Calculated properties

Si (silicon) (space group Fd-3m), brittle cleavage along a (111) sheet of P solutes occupying Si lattice sites, P areal density 3.9 nm⁻², i.e. 1 per 2 in-plane primitive cells, uncharged cell, interlayer spacing 2.36 Å at the cut by HSE06 on r2SCAN geometries (remark: not checked against measurements; may depend on the slab's thickness; less certain, as the guest may lift the face's reconstruction) => change in relaxed cleavage energy per phosphorus atom (energy of segregation from the crystal to the cleaved surface, negative means embrittlement) -1.61 eV, change in relaxed work of separation ΔW_sep/W_sep,0 relative to the pure crystal -32.9 %, relaxed cleavage energy (sum over both faces) 2.05 J/m²